DFT results

Crystal	Theory	Interface energy [J/m²]
ScGe/ZnSe (001) stack	r2SCAN meta-GGA	-0.67
V2B3 on CdS(0001)	r2SCAN meta-GGA	1.67
BeAu on Si(111)	r2SCAN meta-GGA	0.67
Ti2Ga3/Si (100) stack	r2SCAN meta-GGA	0.79
α-FeSi2/Si (111) stack, with interfacial P	r2SCAN meta-GGA	1.27
ZrMo2/ZnO (0001) stack	r2SCAN meta-GGA	-3.77
α-FeSi2/Ga2AsSb (001) stack	r2SCAN meta-GGA	1.87
PdGe/InGaP2 (110) stack	r2SCAN meta-GGA	0.81
VCoSi/c-BN (001) stack	r2SCAN meta-GGA	4.38
LuSi/Si (110) stack, with interfacial As	r2SCAN meta-GGA	0.75
Gd/AlGaN2 (0001) stack	r2SCAN meta-GGA	-1.87
AuGa2/Si (100) stack	r2SCAN meta-GGA	0.87
Pt7Cu/ZnS (001) stack	r2SCAN meta-GGA	0.94
TiAl/Ge (100) stack	r2SCAN meta-GGA	0.42
NiB on GaP(110)	r2SCAN meta-GGA	1.09
YZn3 on 4H-SiC(000-1)	r2SCAN meta-GGA	1.41
YCu5 on 4H-SiC(000-1)	r2SCAN meta-GGA	1.34
Pt/CdZnTe2 (001) stack	r2SCAN meta-GGA	0.32
Mo on β-Ga2O3(001)	r2SCAN meta-GGA	2.15
Co2Si/ZnO (0001) stack	r2SCAN meta-GGA	1.29
Ni5Ga3/GaN (10-10) stack	r2SCAN meta-GGA	1.46
Pd3P on Si(111)	r2SCAN meta-GGA	-0.05
Ni2Si/AlGaAs2 (110) stack	r2SCAN meta-GGA	1.52
NiGe/BeTe (110) stack	r2SCAN meta-GGA	1.39